DFT results

HSE run on monoclinic hafnium dioxide in P2_1/c, zirconium at the hafnium position adjacent to lanthanum at the hafnium position, charge +2, spin 3/2, about C1 symmetry, nucleus: O with 1 O at 2.10 Å and 4 Hf at 2.20 to 2.45 Å, 8.04 Å from the atom with the most spin finished: a_iso(¹⁷O) = -25.0 MHz, axial component of the ¹⁷O hyperfine tensor, (A∥ − A_iso)/2 = -24.3 MHz, ¹⁷O CQ = -7.16 MHz, electric field gradient asymmetry parameter = 0.06, Voronoi atomic spin population ρ = 0.448 electrons, site-projected net spin of s character (PAW sphere) = 0.012 electrons